Simulation summary

The etch step (*NH)2(*O)SiF + HF(g) → (*NH)(*O)SiF2···*NH2 (HF adding across the Si-N back bond; NH in place of two of the site's O neighbours) on hydroxylated α-cristobalite SiO2(101) surface with a single-silanol density of 4.9 OH/nm² (cell area 1.63 nm²) was studied in r²SCAN+rVV10, where its d(Si–F) of the new bond in the product equals 1.67 Å and its d(N–H) of the new bond in the product equals 1.02 Å.